Simulation summary

1. TiN(110) surface, slab thickness = 7.5 Å: PBEsol specific surface energy 3.21 J/m²
2. fcc Co(111) surface, slab thickness = 4.0 Å: PBEsol specific surface energy 2.41 J/m²; vs observed: Co (Fm-3m): mean surface energy = 2.282 J/m² (high temperature, near melting point)
3. ordered W0.75Mo0.25(010) surface [Cmmm, orthorhombic], slab thickness = 6.7 Å: MACE-MPA-0 (machine-learned potential) specific surface energy 3.15 J/m²
4. In4GaP2As3(100) surface [Imm2, orthorhombic], slab thickness = 6.4 Å: PET-MAD-S 1.6 (machine-learned potential) specific surface energy 0.69 J/m²